Compound; System; Method; Remark; Result
AlAs (F-43m) with C on 3.12% of the Al sites (6.8×10²⁰ cm⁻³); periodic array of neutral dopants, at the undoped r2SCAN lattice, no spin-orbit coupling; TASK on r2SCAN geometries; not checked against measurements; "calculated center of gravity of the minority-spin in-gap impurity band relative to the valence-band maximum 1.75 eV; calculated bottom of the in-gap minority-spin impurity band, measured from the valence band maximum 1.45 eV; calculated in-gap IB maximum, E_max − Ev (minority spin) 1.82 eV; in-gap impurity band (IB) occupancy for minority spin 4 %; proportion of the impurity-induced minority-spin gap states residing on carbon 25 %; degree of localisation of the minority-spin in-gap impurity band on the atoms neighbouring C 44 %"
AlSb:Ge (F-43m, N_Ge = 5.4×10²⁰ cm⁻³, 3.12% of Al sites); neutral dopants in a periodic supercell, lattice constants fixed at the undoped r2SCAN+rVV10 values, without SOC; HSE06 on r2SCAN geometries; not checked against measurements; "calculated center of gravity of the minority-spin in-gap impurity band relative to the valence-band maximum 1.54 eV; calculated bottom of the in-gap minority-spin impurity band, measured from the valence band maximum 1.18 eV; calculated in-gap IB maximum, E_max − Ev (minority spin) 1.62 eV; in-gap impurity band (IB) occupancy for minority spin 0.0 %; proportion of the impurity-induced minority-spin gap states residing on germanium 20 %; degree of localisation of the minority-spin in-gap impurity band on the atoms neighbouring Ge 44 %"
GaP (F-43m) with C on 6.25% of the Ga sites (1.5×10²¹ cm⁻³); periodic array of neutral dopants, at the undoped r2SCAN lattice, no spin-orbit coupling; LAK on r2SCAN geometries; not checked against measurements; "calculated center of gravity of the minority-spin in-gap impurity band relative to the valence-band maximum 1.89 eV; calculated bottom of the in-gap minority-spin impurity band, measured from the valence band maximum 1.38 eV; calculated in-gap IB maximum, E_max − Ev (minority spin) 2.04 eV; in-gap impurity band (IB) occupancy for minority spin 17 %; proportion of the impurity-induced minority-spin gap states residing on carbon 18 %; degree of localisation of the minority-spin in-gap impurity band on the atoms neighbouring C 34 %"
SiGe:Cd (F-43m, N_Cd = 7.3×10²⁰ cm⁻³, 3.12% of Si sites); ordered alloy phase, periodic dopants in the neutral charge state, undoped r2SCAN lattice vectors, spin-orbit effects omitted; HSE06 on r2SCAN geometries; "not checked against measurements; its carriers are neither clearly free nor bound; the valence band edge is ill-defined"; "calculated center of gravity of the minority-spin in-gap impurity band relative to the valence-band maximum 0.40 eV; calculated bottom of the in-gap minority-spin impurity band, measured from the valence band maximum 0.23 eV; calculated in-gap IB maximum, E_max − Ev (minority spin) 0.60 eV; in-gap impurity band (IB) occupancy for minority spin 0.0 %; proportion of the impurity-induced minority-spin gap states residing on cadmium 13 %; degree of localisation of the minority-spin in-gap impurity band on the atoms neighbouring Cd 33 %"
AlSb (F-43m) with Sn on 1.56% of the Al sites (2.7×10²⁰ cm⁻³); periodic array of neutral dopants, at the undoped r2SCAN+rVV10 lattice, no spin-orbit coupling; TASK on r2SCAN geometries; not checked against measurements; "calculated center of gravity of the minority-spin in-gap impurity band relative to the valence-band maximum 1.90 eV; calculated bottom of the in-gap minority-spin impurity band, measured from the valence band maximum 1.65 eV; calculated in-gap IB maximum, E_max − Ev (minority spin) 1.98 eV; in-gap impurity band (IB) occupancy for minority spin 7 %; proportion of the impurity-induced minority-spin gap states residing on tin 21 %; degree of localisation of the minority-spin in-gap impurity band on the atoms neighbouring Sn 50 %"
Pb-doped InP (F-43m, 6.1×10²⁰ cm⁻³, 3.12% of In sites substituted); ordered doping with neutral centers, lattice parameters constrained to undoped r2SCAN+rVV10 values, excluding spin-orbit coupling; TASK on r2SCAN geometries; not checked against measurements; "calculated center of gravity of the minority-spin in-gap impurity band relative to the valence-band maximum 1.58 eV; calculated bottom of the in-gap minority-spin impurity band, measured from the valence band maximum 1.24 eV; calculated in-gap IB maximum, E_max − Ev (minority spin) 1.65 eV; in-gap impurity band (IB) occupancy for minority spin 1 %; proportion of the impurity-induced minority-spin gap states residing on lead 28 %; degree of localisation of the minority-spin in-gap impurity band on the atoms neighbouring Pb 49 %"
2H-MoTe2 (space group P63/mmc) with N replacing 2.08% of the Te atoms (5.4×10²⁰ cm⁻³); periodically doped bulk layered solid, neutral dopants, cell held at the pristine r2SCAN+rVV10 size and shape, no spin-orbit interaction; r2SCAN on r2SCAN+rVV10 geometries; "not checked against measurements; its carriers are neither clearly free nor bound; the valence band edge is ill-defined"; "calculated center of gravity of the minority-spin in-gap impurity band relative to the valence-band maximum 0.26 eV; calculated bottom of the in-gap minority-spin impurity band, measured from the valence band maximum 0.19 eV; calculated in-gap IB maximum, E_max − Ev (minority spin) 0.33 eV; in-gap impurity band (IB) occupancy for minority spin 17 %; proportion of the impurity-induced minority-spin gap states residing on nitrogen 8 %; degree of localisation of the minority-spin in-gap impurity band on the atoms neighbouring N 13 %"
bulk AlSb (F-43m) in which O substitutes for 6.25% of the Sb (N_O = 1.1×10²¹ cm⁻³); periodic array of neutral dopants, undoped r2SCAN+rVV10 lattice, site symmetry 3m, no SOC; r2SCAN; not checked against measurements; "calculated center of gravity of the minority-spin in-gap impurity band relative to the valence-band maximum 1.01 eV; calculated bottom of the in-gap minority-spin impurity band, measured from the valence band maximum 0.45 eV; calculated in-gap IB maximum, E_max − Ev (minority spin) 1.19 eV; in-gap impurity band (IB) occupancy for minority spin 0.0 %; proportion of the impurity-induced minority-spin gap states residing on oxygen 8 %; degree of localisation of the minority-spin in-gap impurity band on the atoms neighbouring O 25 %"
InAlP2 (P-4m2) with Si on 3.12% of the P sites (6.8×10²⁰ cm⁻³); ordered alloy, periodic array of neutral dopants, at the undoped r2SCAN lattice, no spin-orbit coupling; HSE06 on r2SCAN geometries; "not checked against measurements; the valence band edge is ill-defined"; "calculated center of gravity of the minority-spin in-gap impurity band relative to the valence-band maximum 0.60 eV; calculated bottom of the in-gap minority-spin impurity band, measured from the valence band maximum 0.44 eV; calculated in-gap IB maximum, E_max − Ev (minority spin) 0.80 eV; in-gap impurity band (IB) occupancy for minority spin 0.0 %; proportion of the impurity-induced minority-spin gap states residing on silicon 20 %; degree of localisation of the minority-spin in-gap impurity band on the atoms neighbouring Si 28 %"
Ca-doped GaN (P63mc, 6.25% of Ga sites substituted, 2.7×10²¹ cm⁻³); neutral dopants in a periodic supercell, undoped r2SCAN lattice parameters, without SOC; LAK on r2SCAN geometries; "not checked against measurements; the valence band edge is ill-defined"; "calculated center of gravity of the minority-spin in-gap impurity band relative to the valence-band maximum 0.30 eV; calculated bottom of the in-gap minority-spin impurity band, measured from the valence band maximum 0.06 eV; calculated in-gap IB maximum, E_max − Ev (minority spin) 0.47 eV; in-gap impurity band (IB) occupancy for minority spin 50 %; proportion of the impurity-induced minority-spin gap states residing on calcium 10 %; degree of localisation of the minority-spin in-gap impurity band on the atoms neighbouring Ca 70 %"
Ga-substituted diamond (Fd-3m, Ga/(Ga+C) = 0.781%, Ga content 1.4×10²¹ cm⁻³); neutral dopants in a periodic supercell, undoped r2SCAN lattice parameters, without SOC; TASK on r2SCAN geometries; "not checked against measurements; its carriers are neither clearly free nor bound; the valence band edge is ill-defined"; "calculated center of gravity of the minority-spin in-gap impurity band relative to the valence-band maximum 0.21 eV; calculated bottom of the in-gap minority-spin impurity band, measured from the valence band maximum -0.01 eV; calculated in-gap IB maximum, E_max − Ev (minority spin) 0.53 eV; in-gap impurity band (IB) occupancy for minority spin 71 %; proportion of the impurity-induced minority-spin gap states residing on gallium 19 %; degree of localisation of the minority-spin in-gap impurity band on the atoms neighbouring Ga 27 %"